{"compound": "rhombohedral Li2C3Se", "space_group": "R32, No. 155", "method": "r²SCAN", "compression modulus [GPa]": 59}